Simulation summary

When dissociative electron ionisation of isolated Sc(OH)3 (products: Sc(OH)2, OH⁺, 2 e⁻) is calculated with CCSD(T)//ωB97X-D3(BJ) (remark: not checked against measurements), the thermodynamic threshold (T = 0 K) is 18.48 eV.
When the prereaction complex for the Si(CH3)3(OB(OSiH3)2) + CH3OH channel of the gas-phase Si(CH3)3(OCH3) + B(OH)(OSiH3)2 reaction (singlet; second reactant: a molecular model of boron's hydroxyl; surface modeled: silica) is calculated with PW6B95-D3(BJ)//ωB97X-D3(BJ) (remark: not checked against measurements), the enthalpy relative to the separated reactants at 298 K is -32.4 kJ/mol.
When the CH3CH* fragmentation step giving CH3* + CH* on a TiN(100) slab with an N/Ti mixed termination is calculated with RPBE//rev-vdW-DF2 (remark: not checked against measurements), the reaction energy with each species adsorbed separately is 0.54 eV.
We ran ωB97M-V/SMD//B3LYP-D4 on the second reaction intermediate of Si-Ge bond breaking in the wet etching of SiGe by aqueous OH⁻ (cluster model Si(GeH3)(OH)2-GeH3) (3 further explicit waters, etchant at 1 mol/L, associative path; at this point: with the bond broken and a new group on the center) and found that its IAO charge on the central Si atom is 1.59 e and its IAO charge on the leaving Ge is -0.38 e.
When a Zn atom (bonded to 4 O and 1 H; to 4 O without the defect; 1.82 Å from the defect) at an O vacancy holding one H (charge +1; as H on metal; the missing O was bonded to 1 Ga and 2 Zn; nearest metals Zn at 1.8 Å, Zn at 2.6 Å, Ga at 3.5 Å, Zn at 3.6 Å and Zn at 3.6 Å) in amorphous InGaZnO4 is calculated with DFT-r2SCAN (remark: not checked against measurements; a learned potential made the glass; includes a lasting rearrangement of the glass; without the cell's charged background, about 0.2 eV higher per unit of positive charge; with the core hole its sign may differ), the initial-state chemical shift of the Zn 1s binding energy from its mean in the defect-free film is 0.15 eV and the initial-state contribution to the Zn 1s binding energy shift, referenced to the same atom with no defect present is 0.25 eV.
We ran RPBE//rev-vdW-DF2 on an adlayer of atomic Ru on Ru/Si-terminated CsCl-type RuSi(110) (0.97 nm² cell) (remark: not checked against measurements; lies above a mixture of thinner and denser layers in rev-vdW-DF2) and found that its average formation energy per adsorbate at a coverage of 4.1 nm⁻², relative to bulk Ru is 1.41 eV and its average formation energy per adsorbate at a coverage of 6.2 nm⁻², relative to bulk Ru is 1.22 eV.
We ran DFT-PBEsol on bcc-Mo(110)/rs-TiN(111)/bcc-Mo(110) with an N-terminated, 11-atomic-layer TiN film (listed from the bottom up, matched at 10:9:10 surface cells, strained by up to 0.9%, close-packed rows parallel) (remark: the same calculation in r2SCAN missed its lab check; an idealized interface) and found that its Wa of the upper Mo/TiN interface is 5.56 J/m².
When *SiN(CH3)2 → *N(CH3)2 + *Si over Mo(321) is calculated with optB88-vdW//rev-vdW-DF2 (remark: not checked against measurements), the reaction energy with each species adsorbed separately is -0.85 eV.
We ran rev-vdW-DF2 on atomic O adsorbed on bare cubic TaN(100), distorted (coverage 0.65 per nm²) (remark: the same calculation in r2SCAN+rVV10 missed its lab check; distant slab atoms move, so it may depend on the cell's size; the thin slab distorts; the surface is metastable, as it has a lower form; a bond of the surface opens) and found that its Ead (negative values indicate attraction to the surface) is -6.86 eV and its binding energy relative to ½ O2 (negative = more stable than ½ O2) is -3.78 eV.
We ran rev-vdW-DF2 on P at a subsurface interstitial site of the Ni/Si-terminated NiSi(111) surface (axes b < a < c, 1.3 P atoms/nm², most stable site 2.15 to 4.3 Å deep) (remark: metastable, as a structure with a displaced host atom lies over 1 eV lower) and found that its ν_min(P) (lowest of 3 modes, fixed host) is 253 cm-1, its median of the three phosphorus vibration frequencies in the rigid-lattice approximation is 338 cm-1 and its highest of the three P normal-mode frequencies in a rigid host is 372 cm-1.
We ran DFT-PBEsol on layered hexagonal (held flat) GaN with Zn on 25% of the cation sites and Nb on 12.5% of the cation sites (stress-free, one quasi-random Ga30Zn12Nb6N48 cell) (remark: not checked against measurements) and found that its unit-cell edge length a is 3.356 Å and its c lattice parameter is 4.717 Å.
We ran DFT-PBEsol on RuAl [Pm-3m] (in uniaxial strain normal to (100), lateral lattice held) (remark: past the first instability in r2SCAN) and found that its true tensile stress at 18% strain is 34.2 GPa, its true tensile stress at 21% strain is 35.6 GPa and its true tensile stress at 24% strain is 35.6 GPa.
When an isolated pair of neutral Pd and Pb atoms (lowest electronic state found, relative to the separate atoms) is calculated with scalar-relativistic ωB97M-V (remark: not checked against measurements), the energy relative to the separated atoms at R = 0.4 Å is 8363.2 eV, the energy relative to the separated atoms at R = 0.45 Å is 5844.6 eV, the energy relative to the separated atoms at R = 0.5 Å is 4219.6 eV, the energy relative to the separated atoms at R = 0.6 Å is 2359.4 eV, the energy relative to the separated atoms at R = 0.7 Å is 1366.7 eV and the energy relative to the separated atoms at R = 0.8 Å is 810.8 eV.
When MoCl5 adsorbed on hydroxylated monoclinic HfO2(-111), with 2.3 terminal OH, 2.3 bridging OH and 2.3 H2O per nm² (coverage 0.76 per nm², intact) is calculated with rev-vdW-DF2//r2SCAN+rVV10 (remark: not checked against measurements; partly dissociated, with a bond stretched by over 18%; a bond of the surface opens), the Ead (negative values indicate attraction to the surface) is -2.64 eV.
We ran DFT-HSE06 on Nb on Si's site in alpha-quartz SiO2 [P3221] (in its lowest form at each charge) (remark: not checked against measurements) and found that its donor level (0/+) above Ev is 4.69 eV, its pressure dependence of the (+1/0) level above EV, d(ET − EV)/dP is 25 meV/GPa and its pressure coefficient of the energy separation from the (+1/0) level up to the CBM is 80 meV/GPa.
When the unimolecular decomposition of FeCl2(CO)(g) to FeCl(CO)(g) and Cl(g) is calculated with B2GP-PLYP-D3(BJ)//ωB97X-D3(BJ) (remark: not checked against measurements; spin-contaminated), the dissociation energy at 0 K is 3.81 eV.
When a Cl atom (in Cl3Si; bonded to Si; one of 3 alike) of reacted SiCl4 (split into Cl3Si (on Ge) and Cl (on Ge)) on bare Ge(100) p(2×2) surface with tilted dimers (coverage 0.78 per nm²) is calculated with r2SCAN ΔSCF on r2SCAN+rVV10 geometries (remark: not checked against measurements; other products may be lower), the Cl 2p3/2 core-level shift with respect to Si-bound Cl in gaseous SiCl4 is -2.16 eV, the initial-state term of ΔEB(Cl 2p3/2) relative to Cl attached to Si in SiCl4 gas is -0.38 eV and the screening term in ΔEB(Cl 2p3/2) relative to Si-bound Cl in SiCl4(g) is -1.78 eV.
We ran RPBE ΔSCF on r2SCAN+rVV10 geometries on a surface Co atom (bonded to H and 9 Co, and to C of the adsorbate; 0.1 Å above the adsorbate-free surface's top heavy atom) beside reacted RuCp2 (split into C10H9Ru (on Co) and H (on Co)) on pristine Co(0001) (coverage 1.19 per nm²) (remark: its lab check passed, but had no case like this; other products may be lower; about the mean of a spin-split line) and found that its Co 2p3/2 binding energy shift relative to the substrate peak is -0.21 eV.
We ran ωB97X-D3(BJ) on gaseous Co(NH2)(chd)⁻ (quartet, anion of: amido(1,3-cyclohexadiene)cobalt) (remark: a ground state's spin is unsure) and found that its Co–N distance is 1.928 Å, its length of the shortest bond between central Co and ligand C is 2.110 Å, its longest Co–C distance from the central atom to a ligand is 2.200 Å and its N-Co-chd angle is 154 degrees.
When an N atom (bonded to 2 C and Si; one of 3 alike) of gaseous tris(dimethylamino)silane (SiH(NMe2)3) (isolated molecule) is calculated with PBEsol ΔSCF on r2SCAN+rVV10 geometries, the N 1s XPS binding energy on the vacuum scale with single-line experimental calibration is 403.91 eV and the N 1s chemical shift referenced to the nitrogen atom bonded to 3 H in the free NH3 molecule is -1.61 eV.
When a surface O atom (bonded to 2 Al, and to Si of the adsorbate; accepting an H bond from O; 0.2 Å above the adsorbate-free surface's top heavy atom) beside the adsorbed product of the step O-SiMe2(NMe2)* + H2O → O-SiMe2(OH)* + HNMe2 (earlier: SiMe2(NMe2)2 binds at O-H and loses NMe2 as HNMe2) on hydroxyl-covered (0001) face of alpha-Al2O3 bearing 15.3 bridged OH groups per square nanometre (coverage 0.73 per nm²) is calculated with r2SCAN on r2SCAN+rVV10 geometries (remark: the product may have lower forms), the net Bader charge of the oxygen atom in the ground state is -1.64 e and the net Bader charge of the core-ionized oxygen atom, core-hole charge included is -0.94 e.
We ran DFT-r2SCAN on Cd at the Σ9 (221)[1-10] symmetric tilt grain boundary in fcc Al (substituting on the most open Al site, one solute atom per 0.96 nm²) (remark: this method missed its lab check) and found that its E_seg relative to a substitutional site in bulk Al (negative if bound) is -0.30 eV.
When one Ne atom in amorphous Si3N4 (at one cell's bottleneck, in a ring of 6 Si and 6 N atoms, centred 1.69 Å from the nearest atom of the undisturbed glass, closest contact Ne to N 2.15 Å) is calculated with r2SCAN+rVV10 (remark: a learned potential made the glass; bonds of the glass change; the top is approximate, as no saddle converged), the diffusion jump length λ is 4.3 Å, the net displacement of the most displaced host atom in the barrier-crossing event is 1.4 Å, the saddle-point energy of that single hop relative to its higher-energy endpoint (lower-precision settings) is 0.24 eV and the single-jump Ea from the more stable side (coarser settings) is 4.34 eV.
When the reaction Rh(acac)3(g) + 69/2 H2O2(g) → Rh(s) + 15 CO2(g) + 45 H2O(g) (acac: acetylacetonate) is calculated with RPBE//rev-vdW-DF2 (remark: this method missed its lab check, putting depositions too far uphill), the electronic contribution to the reaction energy is -109.83 eV, the ΔG_rxn (200 °C, each gas at 1 bar) is -126.76 eV, the ΔG_rxn (300 °C, each gas at 1 bar) is -130.09 eV and the ΔG_rxn (400 °C, each gas at 1 bar) is -133.33 eV.
We ran rev-vdW-DF2 on the (111) surface of TiSi2 [Fddd] (outer planes as cut: Ti/Ti/Si/Si at depths of 0.0/0.9/1.3/2.2 Å, axes: 4.8 × 8.3 × 8.5 Å) (remark: not checked against measurements) and found that its γ_surf (at mid-range chemical potentials) is 3.5 J/m², its γ_surf (Si-poor limit) is 3.4 J/m² and its γ_surf (Si-rich limit) is 3.6 J/m².
We ran B3LYP-D4/C-PCM on the third transition state in the aqueous cleavage of the Si-O bond of Si(OH)3-OHf(OH)3 (a cluster model of a silicate of Hf) by acid hydrolysis with H3O⁺ (3 further explicit waters, etchant at 1 mol/L, associative path; at this point: Si-O breaks) and found that its Si(central)–O(leaving) bond length is 2.289 Å and its unsigned wavenumber of the imaginary mode is 160 cm-1.
When the mean line of the regular O atoms 3 to 5.5 Å from the metal in the amorphous Al2O3 in a stack of a-Al2O3 between two TiN(001) contacts (5.2 extra O/nm²) is calculated with PBEsol ΔSCF on r2SCAN geometries (remark: one small model of the interface; the stack has a lower, rebuilt form; the oxide's binding energies are probably too high), the EB(O 1s) relative to EF, calibrated to one measured peak is 530.82 eV.
When a single Cu adatom on one pseudomorphic layer of Al grown on Ru(0001) is calculated with DFT-PBEsol (remark: the same calculation in r2SCAN+rVV10 missed its lab check on metal adatoms; the added element's arrangement is assumed), the atomic adsorption energy with respect to the isolated atom (negative means binding) is -3.107 eV.
When a C atom (in C2H5; bonded to 2 H and C, and to Si of the surface) of reacted C2H4 (turned into C2H5 (with H from the slab, on Si)) on H-terminated Si(110) (one H per top-layer Si atom) (coverage 0.80 per nm²) is calculated with HSE06 ΔSCF on r2SCAN+rVV10 geometries (remark: not checked against measurements; other products may be lower), the C 1s core-level shift with respect to C bound to 2 H and another C in gaseous C2H4 is -2.26 eV.
When the gas-phase reaction CH3N(CH3)CHO → HN(CH3)2 + CO is calculated with CCSD(T)//PBE0-D3(BJ) (remark: not checked against measurements), the ΔHr(T = 298 K) is 60.2 kJ/mol.
When bis(ethylcyclopentadienyl)ruthenium adsorbed on OH/4H-SiC(0001) (one OH on every first-layer Si) (0.98 nm² cell) is calculated with rev-vdW-DF2//r2SCAN+rVV10 (remark: not checked against measurements; on the hexagonally stacked one of this polytype's two terraces), the molecular adsorption energy, E(surface + molecule) − E(surface) − E(molecule) is -0.70 eV.
We ran DFT-HSE06 on MgGa [I4_1/a] (r2SCAN structure) and found that its vF (Fermi-surface average) is 9.15 ×10⁵ m/s.